DFT results

Q: What does rev-vdW-DF2 give for CH3OH* dissociation to CH2OH* + H* on CO/Ru(0001) with 9.8 CO species/nm² (supercell area of 1.02 nm²) (remark: not checked against measurements)?
A: The reaction energy (each species adsorbed separately) is 0.18 eV.

Q: What does RPBE//rev-vdW-DF2 give for the reaction Rh(cod)(Cp)* + H* → Rh(cod)* + CpH* on Rh(100) (cod: 1,5-cyclooctadiene) (remark: this method puts whole depositions too far uphill)?
A: The reaction energy (each species adsorbed separately) is -1.22 eV.

Q: What does optB88-vdW//rev-vdW-DF2 give for cyclo[CH(O)CHCHCHCH]* → C5H5* + O* on the Cu(111) surface (remark: not checked against measurements)?
A: The reaction energy (each species adsorbed separately) is -0.63 eV.

Q: What does rev-vdW-DF2 on r2SCAN+rVV10 geometries give for the reaction Si-O + HBr → Si-Br + H-O of one molecule with one Si-O bond in amorphous SiO2 containing one OH for every six silicon atoms (simulated as Si36O75H6) (3-bond average, typical sites) (remark: the same calculation in r2SCAN+rVV10 missed its lab check on reaction energies; the glass is a bond-switching model; at some sites the attacked bond doesn't fully break)?
A: The reaction energy (from the free gas and the empty glass, negative if favourable) is 1.15 eV.

Task: estimate the RPBE//r2SCAN+rVV10 result for the etch step (*N)2(*NH)ZrF + HCl(g) → (*N)2ZrClF···*NH2 (HCl adding across the Zr-N back bond (to *NH); Zr in place of the reacting Si atom; the site also has a dative bond to *NH) on β-Si3N4(0001) with 6.0 NH2 and 6.0 NH per nm² (1.50 nm² cell) (remark: not checked against measurements).
Answer: reaction energy (from the separated reactants to the product) -0.76 eV

Q: What does RPBE//rev-vdW-DF2 give for the reaction SiN(CH3)2* → N(CH3)2* + Si* on Sc/Si-terminated ScSi(010) (axes c < a < b) (remark: not checked against measurements)?
A: The reaction energy (each species adsorbed separately) is -0.63 eV.

Q: What does RPBE//rev-vdW-DF2 give for the reaction Al(CH3)3* → Al(CH3)2* + CH3* on Al/Co-terminated CoAl(110) precovered with 14.3 Al per nm² (0.91 nm² cell) (remark: this method puts whole depositions too far uphill; an adsorbed state may be short-lived; it may split as it lands)?
A: The reaction energy (each species adsorbed separately) is -0.47 eV.

Task: estimate the RPBE//r2SCAN+rVV10 result for the etch step (*Si)2(*SiF)CF + F(g) → (*Si)2CF2 + *SiF• (F• breaking the C-Si dimer bond, from the C side; C in place of the reacting Si atom) on Si(100)-(2×1), with one F on each dimer atom (1.18 nm² cell) (remark: not checked against measurements).
Answer: reaction energy (from the separated reactants to the product, at the best site found) -2.22 eV

Q: What does RPBE//rev-vdW-DF2 give for CoH(PF3)* → CoH* + PF3* on Co/Si-terminated CoSi2(110) (remark: this method puts whole depositions too far uphill)?
A: The reaction energy (each species adsorbed separately) is -0.79 eV.

Task: estimate the r2SCAN+rVV10 result for the reaction PH3(g) → PH2* + H* (dissociative adsorption; PH2 goes to the In atom and H to the As atom) at two bonded surface atoms (bare In and bare As) on clean GaAs (110) facet (1.35 nm² supercell) (remark: not checked against measurements).
Answer: reaction energy (from the separated reactants to the product) -0.48 eV

Task: estimate the r2SCAN+rVV10//rev-vdW-DF2 result for ZrCl4_ads + H_ads → ZrCl3_ads + HCl_ads on the Al-terminated D023-ZrAl3(110) surface (remark: this method puts whole depositions too far uphill).
Answer: reaction energy (each species adsorbed separately) 2.53 eV

Task: estimate the RPBE//r2SCAN+rVV10 result for the etch step (*Si)2GeH2 → the surface without it + GeH2(g) (GeH2 leaving; once the site has reacted with 1 H2) on Si0.5Ge0.5(100)-(2×1):H (one H per dimer atom) (at the Ge that starts bonded to H at 1.53, H at 1.54, Si at 2.39 and Si at 2.40 Å, whose 2.40 Å bond breaks, whose 2.39 Å bond breaks, 1.22 nm² cell) (remark: r2SCAN+rVV10 missed its lab check on desorption; one random arrangement of the alloy).
Answer: reaction energy (to the separated products) 3.25 eV

Q: What does PBE0-D3(BJ) on r2SCAN+rVV10 geometries give for the reaction B-O + HBr → B-Br + H-O of one molecule with one B-O bond in borophosphosilicate glass (Si28B6P4O75, B:P:Si = 3:2:14) (minimum from a search over such bonds) (remark: the same calculation in r2SCAN+rVV10 missed its lab check on reaction energies; the glass is a bond-switching model; the attacked bond doesn't fully break)?
A: The reaction energy (from the free gas and the empty glass, negative if favourable) is -0.36 eV.

Task: estimate the RPBE//rev-vdW-DF2 result for the reaction H2* + Br* → HBr* + H* on Si-terminated Mo5Si3(110) (remark: not checked against measurements).
Answer: reaction energy (each species adsorbed separately) 0.95 eV

Task: estimate the r2SCAN+rVV10//rev-vdW-DF2 result for the reaction Hf(MeCp)2(CH3)* → Hf(MeCp)(CH3)* + (MeCp)* on Hf/N-terminated HfN(100) (remark: this method puts whole depositions too far uphill).
Answer: reaction energy (each species adsorbed separately) -0.73 eV

Q: What does HSE06-D3(BJ)//r2SCAN+rVV10 give for the ligand transfer O* + CCl4 → O-CCl3* + Cl*, which hands Cl to a top Sc atom (originally bonded to 5 O) on pristine bixbyite Sc2O3(111) surface (1.67 nm² supercell) (remark: not checked against measurements; the ligand ends on another atom)?
A: The reaction energy (from the separated reactants to the product) is -3.51 eV.

Task: estimate the r2SCAN+rVV10//rev-vdW-DF2 result for adsorbed CH3C(CH3)N → adsorbed CH3C(CH2)N + adsorbed H on θ-CuAl2(101) with Al/Cu termination (remark: not checked against measurements).
Answer: reaction energy (each species adsorbed separately) 0.21 eV

Q: What does rev-vdW-DF2 on r2SCAN+rVV10 geometries give for the reaction B-N + H2S → B-SH + H-N of one molecule with one B-N bond in amorphous sp²-bonded BN (mean over 3 typical bonds) (remark: the same calculation in r2SCAN+rVV10 missed its lab check on reaction energies; the glass is a bond-switching model; at some sites the attacked bond doesn't fully break)?
A: The reaction energy (from the free gas and the empty glass, negative if favourable) is 0.68 eV.

Task: estimate the RPBE//rev-vdW-DF2 result for CH3CNCH2* → CH3CN* + CH2* on the Ni/Si-terminated NiSi(010) surface (b < a < c) (remark: not checked against measurements).
Answer: reaction energy (each species adsorbed separately) -0.69 eV

Q: What does optB88-vdW//rev-vdW-DF2 give for Al–Cl bond cleavage (Al(Me-amd)Cl* → Al(Me-amd)* + Cl*) on the Al/Ru termination of RuAl(110) (Me-amd: N,N'-dimethylacetamidinate) (remark: this method puts whole depositions too far uphill)?
A: The reaction energy (each species adsorbed separately) is 0.20 eV.

Task: estimate the RPBE//rev-vdW-DF2 result for the reaction Ir(cod)(Cp)* → Ir(cod)* + (Cp)* on Ir(211) (cod: 1,5-cyclooctadiene) (remark: this method puts whole depositions too far uphill; an adsorbate's ring lies on the surface, and has nearly left its metal).
Answer: reaction energy (each species adsorbed separately) -1.98 eV

Q: What does RPBE//rev-vdW-DF2 give for the surface step Zn(C2H5)(dmap)* → Zn(C2H5)* + dmap* on the Ni(111) surface (dmap: 1-dimethylamino-2-propoxide) (remark: this method puts whole depositions too far uphill)?
A: The reaction energy (each species adsorbed separately) is -0.37 eV.

Q: What does optB88-vdW//rev-vdW-DF2 give for the reaction CH3CHNCH3* → CH3CNCH3* + H* on Al-terminated Ni2Al3(10-11) (remark: not checked against measurements)?
A: The reaction energy (each species adsorbed separately) is -0.02 eV.

Task: estimate the RPBE//rev-vdW-DF2 result for the surface step MoCl4* + H* → MoCl3* + HCl* on the Mo/Si-terminated (110) surface of tetragonal MoSi2 (remark: this method puts whole depositions too far uphill).
Answer: reaction energy (each species adsorbed separately) 1.30 eV